Task: estimate the r²SCAN+rVV10 result for SiMe3(OH) adsorbed on Ir(111), with a quarter layer of O in fcc hollows (2×2) (coverage 0.98 per nm², intact).
Answer: slab deformation energy 0.08 eV, distortion energy of the adsorbate, E$_{dist}$,ads 0.11 eV, interaction energy of the deformed adsorbate and surface -1.42 eV and non-local dispersion part of the adsorption energy -0.50 eV

Q: What does r²SCAN+rVV10 give for SiMe3(NMe2) adsorbed on amorphous Si3N4 with 4.3 NH2 and 4.3 NH per nm² (coverage 0.86 per nm², intact) (remark: one small patch, and a learned potential made the glass; the surface is metastable, as it has a lower form)?
A: The slab deformation energy is 0.07 eV, the distortion energy of the adsorbate, E$_{dist}$,ads is 0.02 eV, the interaction energy of the deformed adsorbate and surface is -0.80 eV and the non-local dispersion part of the adsorption energy is -0.42 eV.

Q: What does r²SCAN+rVV10 give for SiMe2(NMe2)2 adsorbed on bare Ru(0001) (coverage 0.99 per nm², intact)?
A: The slab deformation energy is 0.17 eV, the distortion energy of the adsorbate, E$_{dist}$,ads is 0.74 eV, the interaction energy of the deformed adsorbate and surface is -2.98 eV and the non-local dispersion part of the adsorption energy is -1.06 eV.

Task: estimate the r²SCAN+rVV10 result for HBr adsorbed on amorphous SiO2 with 4.1 OH per nm² (coverage 0.69 per nm², intact) (remark: one small patch, and a learned potential made the glass; the surface is metastable, as it has a lower form).
Answer: slab deformation energy 0.09 eV, distortion energy of the adsorbate, E$_{dist}$,ads 0.06 eV, interaction energy of the deformed adsorbate and surface -0.64 eV, non-local dispersion part of the adsorption energy -0.10 eV, ZPE change on adsorption 0.05 eV and maximum harmonic frequency of the adsorbate 1809 cm^-1